Relaxed structures from a DFT study of the ligand transfer F* + SiF2Cl2 → Cl* + SiF3Cl, which hands Cl to a top Hf atom (originally bonded to 5 F and 3 O) on fluorinated monoclinic HfO2(-111), with 18.3 F per nm²

They can include metastable forms and reference structures, such as a clean host or a free molecule. Learned potentials proposed many of the starting structures, and made any amorphous part.

A slab (Cl2F50Hf36O48Si), relaxed in r2SCAN+rVV10 with the first 48 atoms held:
137
Lattice="11.8704 0 0 -4.9449 11.0328 0 0 0 27.5" pbc="T T F"
F 9.338 1.95 6.002
F 3.736 5.632 6
F -1.868 9.308 6
F 6.496 1.331 6.55
F 0.893 5.012 6.549
F 7.156 8.689 6.55
F 2.478 2.904 6.79
F 8.741 6.584 6.793
F 3.136 10.257 6.793
F -0.059 2.375 6.91
F 6.208 6.051 6.912
F 0.603 9.726 6.913
F 7.902 3.656 7.112
F 2.297 7.333 7.113
F -3.308 11.009 7.113
F 10.588 0.273 7.436
F 4.982 3.952 7.436
F -0.624 7.63 7.437
O 4.238 0.622 7.831
Hf 9.644 2.478 7.787
O -1.368 4.301 7.831
Hf 4.039 6.155 7.787
O 4.898 7.978 7.832
Hf -1.566 9.832 7.786
Hf 6.326 0.195 8.047
Hf 0.721 3.875 8.045
Hf 6.986 7.552 8.046
Hf 3.796 2.488 8.232
Hf -1.809 6.166 8.234
Hf 4.457 9.844 8.233
F 8.348 0.873 8.5
F 2.743 4.551 8.499
F -2.862 8.229 8.502
Hf 0.484 0.349 8.714
Hf 6.749 4.027 8.713
Hf 1.143 7.705 8.713
F 1.806 2.053 8.871
O 5.873 2.157 8.941
F 8.072 5.729 8.873
O 0.267 5.835 8.941
F 2.467 9.407 8.875
O 6.533 9.512 8.942
O -0.677 2.062 9.205
O 5.588 5.74 9.205
O -0.017 9.419 9.206
O 8.494 3.226 9.455
O 2.889 6.904 9.455
O -2.716 10.583 9.456
O 3.811 2.917 10.167
O -1.793 6.589 10.182
O 4.473 10.266 10.17
O 6.6 0.201 10.472
O 0.992 3.886 10.482
O 7.27 7.56 10.494
O 0.212 0.246 10.817
O 6.477 3.93 10.815
O 0.869 7.606 10.818
Hf 5.503 1.972 11.085
Hf -0.105 5.654 11.105
Hf 6.162 9.328 11.093
O 4.207 0.42 11.255
Hf -0.293 2.313 11.294
O -1.395 4.098 11.282
Hf 5.977 5.991 11.299
O 4.87 7.776 11.264
Hf 0.368 9.668 11.295
O 9.629 1.683 11.524
Hf 8.527 3.465 11.51
O 4.03 5.364 11.538
Hf 2.925 7.149 11.514
O -1.579 9.04 11.539
Hf -2.678 10.829 11.508
Hf 8.344 0.131 11.71
Hf 2.742 3.808 11.71
Hf -2.856 7.479 11.738
O 1.755 1.854 11.978
O 8.034 5.521 11.991
O 2.421 9.209 11.982
O 7.238 1.899 12.325
O 1.645 5.583 12.338
O -3.961 9.255 12.354
O 4.43 2.855 12.632
O 5.091 10.225 12.634
O -1.175 6.537 12.68
O -0.274 2.538 13.35
O 6.017 6.251 13.346
O 0.409 9.948 13.343
O 2.646 0.064 13.597
O 8.889 3.681 13.607
O 3.303 7.409 13.61
O 2.37 3.612 13.841
F 0.168 0.049 13.944
F 6.423 3.73 13.932
O -3.238 7.283 13.881
F 0.822 7.439 13.911
O 3.029 10.988 13.85
Hf 1.484 1.765 14.08
Hf 7.754 5.425 14.079
Hf 2.15 9.127 14.077
F 5.495 1.231 14.325
F -0.086 4.867 14.304
F 6.137 8.597 14.311
Hf 4.438 3.278 14.572
Hf -1.133 6.963 14.632
Hf 5.094 10.648 14.58
Hf 7.529 1.918 14.744
Hf 1.944 5.578 14.742
Hf -3.684 9.265 14.697
O 4.037 5.156 14.914
O -1.6 8.849 14.88
O 9.607 1.484 14.983
Hf -1.408 3.305 15.035
Hf 4.864 6.989 15.041
Hf -0.754 10.671 15.024
F -2.326 5.438 15.317
F 3.247 1.814 15.38
F 3.894 9.192 15.381
F 0.339 2.139 15.692
F 6.606 5.796 15.686
F 0.98 9.457 15.683
F 8.306 3.394 15.919
F 2.788 7.031 15.923
F -2.899 10.721 15.893
F 5.759 2.887 16.021
F 0.343 6.478 15.953
F 6.385 10.269 16.034
F 7.343 0.766 16.237
F 1.85 4.389 16.223
F 7.922 8.16 16.214
F 4.484 0.1 16.832
F -1.085 3.855 16.82
F 5.203 7.516 16.824
F -1.691 7.257 17.074
Cl 8.11 5.802 18.548
Si -2.299 7.156 18.556
Cl -2.848 8.988 19.117
F -1.106 6.663 19.438

A slab (Cl2F50Hf36O48Si), relaxed in r2SCAN+rVV10 with the first 48 atoms held:
137
Lattice="11.8704 0 0 -4.9449 11.0328 0 0 0 27.5" pbc="T T F"
F 9.338 1.95 6.002
F 3.736 5.632 6
F -1.868 9.308 6
F 6.496 1.331 6.55
F 0.893 5.012 6.549
F 7.156 8.689 6.55
F 2.478 2.904 6.79
F 8.741 6.584 6.793
F 3.136 10.257 6.793
F -0.059 2.375 6.91
F 6.208 6.051 6.912
F 0.603 9.726 6.913
F 7.902 3.656 7.112
F 2.297 7.333 7.113
F -3.308 11.009 7.113
F 10.588 0.273 7.436
F 4.982 3.952 7.436
F -0.624 7.63 7.437
O 4.238 0.622 7.831
Hf 9.644 2.478 7.787
O -1.368 4.301 7.831
Hf 4.039 6.155 7.787
O 4.898 7.978 7.832
Hf -1.566 9.832 7.786
Hf 6.326 0.195 8.047
Hf 0.721 3.875 8.045
Hf 6.986 7.552 8.046
Hf 3.796 2.488 8.232
Hf -1.809 6.166 8.234
Hf 4.457 9.844 8.233
F 8.348 0.873 8.5
F 2.743 4.551 8.499
F -2.862 8.229 8.502
Hf 0.484 0.349 8.714
Hf 6.749 4.027 8.713
Hf 1.143 7.705 8.713
F 1.806 2.053 8.871
O 5.873 2.157 8.941
F 8.072 5.729 8.873
O 0.267 5.835 8.941
F 2.467 9.407 8.875
O 6.533 9.512 8.942
O -0.677 2.062 9.205
O 5.588 5.74 9.205
O -0.017 9.419 9.206
O 8.494 3.226 9.455
O 2.889 6.904 9.455
O -2.716 10.583 9.456
O 3.811 2.917 10.168
O -1.793 6.589 10.181
O 4.473 10.267 10.169
O 6.6 0.201 10.472
O 0.993 3.886 10.482
O 7.268 7.559 10.492
O 0.212 0.247 10.816
O 6.477 3.931 10.815
O 0.87 7.605 10.818
Hf 5.503 1.972 11.085
Hf -0.105 5.654 11.103
Hf 6.162 9.328 11.093
O 4.208 0.42 11.254
Hf -0.293 2.312 11.296
O -1.394 4.098 11.282
Hf 5.977 5.991 11.3
O 4.87 7.775 11.266
Hf 0.368 9.667 11.294
O 9.63 1.684 11.526
Hf 8.527 3.467 11.511
O 4.03 5.363 11.539
Hf 2.926 7.148 11.513
O -1.579 9.039 11.538
Hf -2.678 10.828 11.508
Hf 8.344 0.132 11.71
Hf 2.741 3.807 11.712
Hf -2.859 7.48 11.735
O 1.756 1.853 11.981
O 8.033 5.523 11.993
O 2.422 9.208 11.982
O 7.239 1.901 12.324
O 1.645 5.581 12.338
O -3.963 9.255 12.35
O 4.431 2.856 12.632
O 5.09 10.225 12.632
O -1.174 6.541 12.677
O 6.017 6.25 13.35
O 0.405 9.938 13.342
O -0.271 2.535 13.352
O 2.654 0.062 13.591
O 8.893 3.688 13.606
O 3.304 7.407 13.61
O 2.37 3.609 13.847
F 0.166 0.046 13.943
F 6.424 3.733 13.933
O -3.236 7.287 13.881
F 0.823 7.435 13.918
O 3.026 10.988 13.85
Hf 1.486 1.757 14.085
Hf 7.755 5.427 14.085
Hf 2.151 9.125 14.075
F 5.499 1.227 14.322
F -0.087 4.868 14.299
F 6.134 8.597 14.312
Hf 4.439 3.281 14.571
Hf -1.14 6.965 14.625
Hf 5.091 10.65 14.578
Hf 7.528 1.918 14.749
Hf 1.939 5.576 14.745
Hf -3.691 9.262 14.71
O 4.033 5.157 14.923
O -1.603 8.85 14.911
O 9.604 1.486 14.981
Hf -1.406 3.305 15.033
Hf 4.863 6.989 15.043
Hf -0.753 10.671 15.017
F -2.325 5.447 15.324
F 3.257 1.811 15.381
F 3.893 9.191 15.38
F 0.341 2.137 15.693
F 6.61 5.804 15.693
F 0.988 9.468 15.68
F 8.304 3.4 15.915
F 2.771 7.036 15.923
F -2.922 10.747 15.879
F 5.762 2.879 16.018
F 0.321 6.476 15.957
F 6.373 10.273 16.037
F 7.344 0.765 16.241
F 1.839 4.398 16.231
F 7.911 8.167 16.221
F 4.462 0.072 16.837
F -1.081 3.848 16.816
F 5.184 7.513 16.828
F -1.734 7.226 17.138
Si -1.432 7.71 18.634
Cl 0.518 8.109 18.774
Cl -2.587 9.291 19.013
F -1.822 6.503 19.544

A slab (Cl2F50Hf36O48Si), relaxed in r2SCAN+rVV10 with the first 48 atoms held:
137
Lattice="11.8704 0 0 -4.9449 11.0328 0 0 0 27.5" pbc="T T F"
F 9.338 1.95 6.002
F 3.736 5.632 6
F -1.868 9.308 6
F 6.496 1.331 6.55
F 0.893 5.012 6.549
F 7.156 8.689 6.55
F 2.478 2.904 6.79
F 8.741 6.584 6.793
F 3.136 10.257 6.793
F -0.059 2.375 6.91
F 6.208 6.051 6.912
F 0.603 9.726 6.913
F 7.902 3.656 7.112
F 2.297 7.333 7.113
F -3.308 11.009 7.113
F 10.588 0.273 7.436
F 4.982 3.952 7.436
F -0.624 7.63 7.437
O 4.238 0.622 7.831
Hf 9.644 2.478 7.787
O -1.368 4.301 7.831
Hf 4.039 6.155 7.787
O 4.898 7.978 7.832
Hf -1.566 9.832 7.786
Hf 6.326 0.195 8.047
Hf 0.721 3.875 8.045
Hf 6.986 7.552 8.046
Hf 3.796 2.488 8.232
Hf -1.809 6.166 8.234
Hf 4.457 9.844 8.233
F 8.348 0.873 8.5
F 2.743 4.551 8.499
F -2.862 8.229 8.502
Hf 0.484 0.349 8.714
Hf 6.749 4.027 8.713
Hf 1.143 7.705 8.713
F 1.806 2.053 8.871
O 5.873 2.157 8.941
F 8.072 5.729 8.873
O 0.267 5.835 8.941
F 2.467 9.407 8.875
O 6.533 9.512 8.942
O -0.677 2.062 9.205
O 5.588 5.74 9.205
O -0.017 9.419 9.206
O 8.494 3.226 9.455
O 2.889 6.904 9.455
O -2.716 10.583 9.456
O 3.815 2.913 10.167
O -1.792 6.588 10.176
O 4.471 10.269 10.181
O 6.607 0.206 10.493
O 0.996 3.877 10.474
O 7.266 7.573 10.495
O 0.215 0.246 10.819
O 6.475 3.927 10.818
O 0.868 7.606 10.818
Hf 5.513 1.971 11.09
Hf -0.098 5.646 11.095
Hf 6.142 9.341 11.118
O 4.204 0.423 11.262
Hf -0.297 2.309 11.286
O -1.392 4.096 11.268
Hf 5.976 6.001 11.303
O 4.862 7.779 11.262
Hf 0.372 9.671 11.297
O 9.624 1.689 11.511
Hf 8.527 3.472 11.513
O 4.037 5.36 11.548
Hf 2.924 7.143 11.515
O -1.586 9.039 11.537
Hf -2.674 10.829 11.498
Hf 8.367 0.128 11.745
Hf 2.746 3.803 11.705
Hf -2.857 7.468 11.715
O 1.762 1.847 11.981
O 8.017 5.532 11.98
O 2.426 9.202 11.98
O 1.644 5.57 12.324
O 7.246 1.903 12.354
O -3.973 9.262 12.372
O 4.426 2.846 12.632
O -1.171 6.519 12.659
O 5.116 10.237 12.683
O -0.288 2.494 13.338
O 0.402 9.952 13.334
O 6.039 6.337 13.351
O 2.586 0.018 13.616
O 8.905 3.748 13.584
O 3.28 7.38 13.61
O 2.365 3.603 13.839
F 6.402 3.765 13.915
O -3.21 7.278 13.86
F 0.821 7.419 13.898
O 3.011 10.967 13.876
Hf 1.459 1.764 14.07
Hf 7.747 5.441 14.088
Hf 2.13 9.11 14.061
F 0.143 0.009 14.228
F 5.474 1.222 14.317
F -0.084 4.847 14.291
F 6.15 8.701 14.49
Hf 4.422 3.275 14.568
Hf -1.116 6.936 14.608
Hf -3.577 9.253 14.6
Hf 7.497 1.934 14.737
Hf 1.96 5.572 14.735
Hf 5.02 10.665 14.702
O -1.532 8.827 14.831
O 9.554 1.545 14.879
O 4.057 5.161 14.88
Hf -1.427 3.326 15.034
Hf 4.863 7.008 15.064
Hf -0.744 10.673 15.061
F -2.33 5.46 15.343
F 3.235 1.788 15.365
F 3.831 9.12 15.367
F 0.36 2.248 15.683
F 6.603 5.819 15.69
F 0.975 9.458 15.681
F 8.259 3.444 15.874
F 0.342 6.449 15.944
F 2.786 6.993 15.941
F -2.806 10.63 15.936
F 5.757 2.874 16.002
F 7.363 0.778 16.232
F 1.898 4.389 16.223
F 7.953 8.229 16.175
F 4.543 0.139 16.846
F -1.172 3.82 16.843
F 5.164 7.455 16.87
Cl 5.946 10.594 16.882
F -1.669 7.324 17.093
F 8.235 6.029 18.022
Si -2.51 7.03 18.421
Cl -3.184 8.729 19.192
F -1.52 6.327 19.398

A slab (Cl2F50Hf36O48Si), relaxed in r2SCAN+rVV10 with the first 48 atoms held:
137
Lattice="11.8704 0 0 -4.9449 11.0328 0 0 0 27.5" pbc="T T F"
F 9.338 1.95 6.002
F 3.736 5.632 6
F -1.868 9.308 6
F 6.496 1.331 6.55
F 0.893 5.012 6.549
F 7.156 8.689 6.55
F 2.478 2.904 6.79
F 8.741 6.584 6.793
F 3.136 10.257 6.793
F -0.059 2.375 6.91
F 6.208 6.051 6.912
F 0.603 9.726 6.913
F 7.902 3.656 7.112
F 2.297 7.333 7.113
F -3.308 11.009 7.113
F 10.588 0.273 7.436
F 4.982 3.952 7.436
F -0.624 7.63 7.437
O 4.238 0.622 7.831
Hf 9.644 2.478 7.787
O -1.368 4.301 7.831
Hf 4.039 6.155 7.787
O 4.898 7.978 7.832
Hf -1.566 9.832 7.786
Hf 6.326 0.195 8.047
Hf 0.721 3.875 8.045
Hf 6.986 7.552 8.046
Hf 3.796 2.488 8.232
Hf -1.809 6.166 8.234
Hf 4.457 9.844 8.233
F 8.348 0.873 8.5
F 2.743 4.551 8.499
F -2.862 8.229 8.502
Hf 0.484 0.349 8.714
Hf 6.749 4.027 8.713
Hf 1.143 7.705 8.713
F 1.806 2.053 8.871
O 5.873 2.157 8.941
F 8.072 5.729 8.873
O 0.267 5.835 8.941
F 2.467 9.407 8.875
O 6.533 9.512 8.942
O -0.677 2.062 9.205
O 5.588 5.74 9.205
O -0.017 9.419 9.206
O 8.494 3.226 9.455
O 2.889 6.904 9.455
O -2.716 10.583 9.456
O 3.812 2.918 10.165
O -1.793 6.589 10.182
O 4.473 10.265 10.171
O 6.599 0.202 10.473
O 0.993 3.886 10.48
O 7.271 7.559 10.498
O 0.212 0.245 10.817
O 6.476 3.931 10.815
O 0.87 7.607 10.817
Hf 5.502 1.972 11.084
Hf -0.103 5.653 11.102
Hf 6.16 9.329 11.097
O 4.205 0.42 11.252
Hf -0.298 2.314 11.295
O -1.394 4.098 11.271
Hf 5.979 5.991 11.305
O 4.87 7.776 11.265
Hf 0.367 9.668 11.295
O 9.628 1.683 11.521
Hf 8.528 3.469 11.51
O 4.032 5.365 11.543
Hf 2.926 7.151 11.515
O -1.58 9.037 11.54
Hf -2.677 10.826 11.504
Hf 8.345 0.132 11.71
Hf 2.742 3.811 11.707
Hf -2.856 7.471 11.74
O 1.751 1.855 11.976
O 8.035 5.517 11.998
O 2.423 9.21 11.98
O 7.237 1.902 12.327
O 1.645 5.584 12.336
O -3.961 9.252 12.358
O 4.422 2.85 12.627
O 5.093 10.23 12.637
O -1.169 6.53 12.679
O 0.41 9.952 13.341
O -0.286 2.538 13.355
O 6.031 6.265 13.351
O 2.638 0.057 13.594
O 8.915 3.684 13.597
O 3.302 7.411 13.611
O 2.367 3.616 13.838
O 3.027 10.994 13.847
F 6.412 3.738 13.909
O -3.231 7.276 13.884
F 0.825 7.444 13.9
F 0.165 0.051 13.954
Hf 1.484 1.767 14.07
Hf 7.756 5.414 14.097
Hf 2.151 9.133 14.074
F 5.487 1.232 14.315
F -0.075 4.858 14.33
F 6.139 8.617 14.321
Hf 4.428 3.285 14.566
Hf -1.125 6.969 14.626
Hf 5.088 10.665 14.589
Hf 7.512 1.928 14.727
Hf 1.955 5.589 14.74
Hf -3.672 9.269 14.67
O 4.044 5.167 14.899
O -1.595 8.852 14.869
O 9.588 1.507 14.99
Hf 4.874 7.001 15.047
Hf -0.754 10.676 15.025
Hf -1.412 3.308 15.053
F -2.305 5.436 15.314
F 3.243 1.809 15.371
F 3.891 9.2 15.377
F 0.347 2.15 15.679
F 6.603 5.809 15.694
F 0.981 9.463 15.68
F 8.223 3.47 15.853
F 2.8 7.034 15.929
F -2.904 10.714 15.889
F 5.741 2.888 16.01
F 0.352 6.5 15.951
F 6.347 10.305 16.059
F 7.332 0.785 16.227
F 1.882 4.402 16.223
F 7.916 8.176 16.198
F 4.476 0.094 16.835
F 5.209 7.54 16.824
F -1.703 7.279 17.078
Cl -1.138 3.806 17.35
F 8.16 6.211 18.206
Si -2.513 7.175 18.454
Cl -3.047 8.991 19.056
F -1.528 6.528 19.473
